Calculations on KIr4O8 (F-43m, #216) with DFT (PBEsol) yield a crystallographic density Dx of 8.63 g cm⁻³ and a Fermi-level density of states of 1.04 per eV per atom.

Calculations on RbMn2AsPo (I4mm, #107) with r2SCAN meta-GGA yield an E_form of -0.67 eV atom⁻¹.